Simulation summary

r2SCAN run on Sc2Ti2C3 in C2/m finished: stiffness matrix element C46 = 1.2 GPa
r2SCAN run on TiV2Pt9 in P4/mmm finished: stiffness matrix element C11 = 366 GPa, stiffness matrix element C12 = 196 GPa, stiffness matrix element C13 = 195 GPa, stiffness matrix element C33 = 366 GPa, stiffness matrix element C44 = 141 GPa, stiffness matrix element C66 = 143 GPa
r2SCAN+rVV10 run on STe in P1 finished: stiffness matrix element C11 = 25.9 GPa, stiffness matrix element C12 = 10.4 GPa, stiffness matrix element C13 = 20.0 GPa, stiffness matrix element C22 = 21.0 GPa, stiffness matrix element C23 = 20.6 GPa, stiffness matrix element C33 = 76.4 GPa
r2SCAN+rVV10 run on C4H10N8O6Sr in P-1 finished: stiffness matrix element C44 = 22.4 GPa, stiffness matrix element C55 = 6.6 GPa, stiffness matrix element C66 = 21.2 GPa, stiffness matrix element C14 = -1.7 GPa, stiffness matrix element C15 = 0.8 GPa, stiffness matrix element C16 = -5.2 GPa
r2SCAN+rVV10 run on K2S5 in P212121 finished: stiffness matrix element C44 = 8.7 GPa, stiffness matrix element C55 = 8.7 GPa, stiffness matrix element C66 = 9.1 GPa
r2SCAN run on NiCN2 in P63/mmc finished: stiffness matrix element C11 = 183 GPa, stiffness matrix element C12 = 64.9 GPa, stiffness matrix element C13 = 95.9 GPa, stiffness matrix element C33 = 449 GPa, stiffness matrix element C44 = 23.0 GPa
r2SCAN run on CPS2Y4 in P2/m finished: stiffness matrix element C46 = 17.9 GPa
r2SCAN+U run on Ge2MgMnO6 in C2/c finished: stiffness matrix element C44 = 75.0 GPa, stiffness matrix element C55 = 56.8 GPa, stiffness matrix element C66 = 61.2 GPa, stiffness matrix element C15 = 22.2 GPa, stiffness matrix element C25 = 16.9 GPa, stiffness matrix element C35 = 10.1 GPa
r2SCAN run on TlVO2(SO4)·3H2O in P21 finished: stiffness matrix element C46 = -1.8 GPa
r2SCAN run on Ga4Sr3Zn4 in Immm finished: stiffness matrix element C44 = 34.4 GPa, stiffness matrix element C55 = 35.0 GPa, stiffness matrix element C66 = 29.6 GPa
r2SCAN run on Sr2CuAgN in P4/mmm finished: stiffness matrix element C11 = 106 GPa, stiffness matrix element C12 = 23.9 GPa, stiffness matrix element C13 = 31.3 GPa, stiffness matrix element C33 = 156 GPa, stiffness matrix element C44 = 25.7 GPa, stiffness matrix element C66 = 20.6 GPa
r2SCAN run on Ga2(HPO3)3·4H2O in P21 finished: stiffness matrix element C11 = 50.5 GPa, stiffness matrix element C12 = 17.5 GPa, stiffness matrix element C13 = 21.3 GPa, stiffness matrix element C22 = 92.7 GPa, stiffness matrix element C23 = 25.8 GPa, stiffness matrix element C33 = 27.4 GPa
r2SCAN+rVV10 run on C15H11ClO in P-1 finished: stiffness matrix element C24 = -0.7 GPa, stiffness matrix element C25 = 0.6 GPa, stiffness matrix element C26 = -0.4 GPa, stiffness matrix element C34 = 7.6 GPa, stiffness matrix element C35 = 6.4 GPa, stiffness matrix element C36 = 3.3 GPa
r2SCAN run on AuMnSn in F-43m finished: stiffness matrix element C11 = 114 GPa, stiffness matrix element C12 = 78.7 GPa, stiffness matrix element C44 = 38.1 GPa
r2SCAN run on Ge2PTi3Zr3 in P-62m finished: stiffness matrix element C11 = 272 GPa, stiffness matrix element C12 = 77.4 GPa, stiffness matrix element C13 = 99.8 GPa, stiffness matrix element C33 = 218 GPa, stiffness matrix element C44 = 110 GPa
r2SCAN run on CaTi2O5 in Pmmn finished: stiffness matrix element C11 = 207 GPa, stiffness matrix element C12 = 87.3 GPa, stiffness matrix element C13 = 57.0 GPa, stiffness matrix element C22 = 163 GPa, stiffness matrix element C23 = 24.9 GPa, stiffness matrix element C33 = 69.9 GPa